{"formula": "tetragonal ScNb₂Mn₃", "sg": "#123", "xc": "r2SCAN", "magnetization M [Bohr magnetons per atom]": 1.1}